Computed values

α-cristobalite SiO2(101) surface with 4.9 single silanol groups per nm², band of the rock of NH2 bonded to Hf (mixed with the Hf-N stretch of NH2 bonded to Hf; 2 modes per cell) at the reacting site after the step O-HfBr3* + NH3 → O-HfBr2(NH2)* + HBr (earlier: HfBr4 binds at O-H and loses Br as HBr), 1.6 nm² cell
functional: DFT (PBEsol)
remark: not checked against measurements; another conformer than in r2SCAN+rVV10; the product may have lower forms; less sure, as it couples to atoms that were held
surface-normal component of the infrared intensity per cell: 0.7 km/mol

amorphous InGaZnO4 with 6.9 OH per nm², band of the bend of OH bonded to Ga and In (the highest in wavenumber of 3 such; one mode per cell) at the reacting site after the step O-H* + O-AlCl2* → (O)2AlCl* + HCl (earlier: AlCl3 monomer binds at O-H and loses Cl as HCl), 1.2 nm² cell
functional: DFT (PBEsol)
remark: not checked against measurements; one small patch, and a learned potential made the glass; other bonds also changed, which the equation doesn't show; the product may have lower forms; rough, from few k-points
absolute IR intensity A per cell (E ∥ surface, both directions summed): 160 km/mol

(0001) surface of β-Si3N4 bearing 6.0 NH2 and 6.0 NH per square nanometer, band of the symmetric N-H stretch of weakly hydrogen-bonded NH2 bonded to Hf and Si (one mode per cell) at the reacting site before the step N-HfCl2(NH2)* + NH3 → N-HfCl(NH2)2* + HCl (earlier: HfCl4 binds at N-H and loses Cl as HCl, then NH3 replaces the grafted group's Cl with NH2, releasing HCl), 1.5 nm² cell
functional: DFT (PBEsol)
remark: not checked against measurements; rough, from few k-points
absolute IR intensity A per cell (E ∥ surface, both directions summed): 85 km/mol

bare silicon (001) surface with a 2×1 reconstruction, band of the twist of SiH2 bonded to two Ge (one mode per cell) at the reacting site after the step SiH2(g) → SiH2* (at neighbouring atoms of two dimers in one row (bare Ge and bare Ge)), 2.4 nm² cell
functional: rev-vdW-DF2
remark: not checked against measurements; the product may have lower forms
surface-normal component of the infrared intensity per cell: 0.1 km/mol